Calculated properties

Within r²SCAN with semicore states, an O atom (bonded to 1 In, 1 Ga and 1 Zn at 1.82 to 2.05 Å) in a-InGaZnO$_{4}$ (low density, 4.75 g/cc) (defect-free, quenched sample 3) (remark: such values missed their lab check; a learned potential made the glass) is found to have a ¹⁷O quadrupole coupling constant (C_Q) of 4.96 MHz.